r²SCAN with HSE06 band edges predicts that a Pd2B/BP (110) Schottky contact (remark: this method failed its lab check) has a barrier height ΦBn of 1.11 eV and a barrier height ΦBp of 0.84 eV.
r2SCAN gives an ErSi/AlSb (110) Schottky contact an interfacial energy σ of 0.49 J/m2.
r²SCAN+rVV10 gives SrAu2O4 (110) with a CrO2 (101) overlayer (remark: this method failed a lab check: work of separation) a work of separation of 1.91 J/m2.
r²SCAN with HSE06 band edges predicts that crystalline W3ZrC4 deposited on a-HfO2, with 4.5 O/nm² at the interface (remark: a learned potential made the glass; doubtful) has a barrier height ΦBp of 3.89 eV.